First-principles data

orthorhombic Ba2CuSnS5 (No. 36) was studied in r2SCAN+rVV10, where its sizes of spin moments (with spin-orbit coupling, Cu) equals 0.26 μB. orthorhombic Ca3Y3Pt4 (No. 38) was studied in DFT-r2SCAN, where its states at Fermi level with spin-orbit coupling equals 0.54 per eV per atom and its cohesive energy with spin-orbit coupling equals 4.90 eV/atom. Within r2SCAN+U, monoclinic MgTiF5 (No. 15) is found to have a volume of 12.6 Å³/atom. Within DFT-HSE06, triclinic In2SiSe3 (No. 2) is found to have a calculated band gap of 0.88 eV. Within DFT-r2SCAN, tetragonal LaY2ScO (No. 123) is found to have a field gradient Vzz (Sc) of -2.50 ×10²¹ V/m², a field gradient's asymmetry (Sc) of 0.44, a quadrupole coupling size (Sc) of 13.3 MHz, a highest NQR line (Sc) of 2.79 MHz, a field gradient Vzz (O) of -0.85 ×10²¹ V/m² and a field gradient's asymmetry (O) of 0.12. YScPd4Zn2 (R-3m) was studied in DFT-r2SCAN, where its states at the Fermi level equals 0.51 per eV per atom. Within DFT-r2SCAN, Ca2NiGa7 (P-4m2) is found to have an interband ε2 (0.5 eV) of 43, an interband ε2 (0.75 eV) of 32, an interband ε2 (1 eV) of 24, an interband ε2 (1.25 eV) of 20, an interband ε2 (1.5 eV) of 17 and an interband ε2 (2 eV) of 28. triclinic Er2(C2O4)(HPO3)2·4H2O (No. 2) was studied in DFT-r2SCAN, where its distance to the next valence band equals 0.04 eV. HfVGe (P4/nmm) was studied in DFT-r2SCAN, where its bulk modulus equals 147 GPa. Within DFT-r2SCAN, rhombohedral TbCo12B6 (No. 166) is found to have a mean Bader basin volume (Tb) of 15.8 Å³, a mean Bader basin volume (Co) of 10.3 Å³ and a mean Bader basin volume (B) of 7.7 Å³. CaIrO3 (R-3c) was studied in DFT-r2SCAN, where its states at the Fermi level per eV per atom of its element (Ca 3d) equals 0.032, its states at the Fermi level per eV per atom of its element (Ir 5d) equals 0.92 and its states at the Fermi level per eV per atom of its element (O 2p) equals 0.19. Within DFT-HSE06, CsUOSe2 (P21/m) is found to have a calculated least direct gap of 2.64 eV. Within r2SCAN+rVV10, orthorhombic NaUZrSe4 (No. 74) is found to have a mean Bader basin volume (Na) of 10.3 Å³, a mean Bader basin volume (U) of 22.3 Å³, a mean Bader basin volume (Zr) of 14.0 Å³ and a mean Bader basin volume (Se) of 37.9 Å³. Within r2SCAN+U+rVV10, orthorhombic CrI2F2 (No. 65) is found to have a states at Fermi level with spin-orbit coupling of 0.19 per eV per atom. Within DFT-HSE06, trigonal AgHgAlF6 (No. 163) is found to have a calculated band gap of 2.93 eV. hexagonal PdCu3Ga3 (No. 176) was studied in DFT-r2SCAN, where its field gradient Vzz (Pd) equals 2.62 ×10²¹ V/m², its field gradient's asymmetry (Pd) equals 0.00, its quadrupole coupling size (Pd) equals 41.9 MHz, its highest NQR line (Pd) equals 12.6 MHz, its field gradient Vzz (Cu) equals 1.10 ×10²¹ V/m² and its field gradient's asymmetry (Cu) equals 0.20.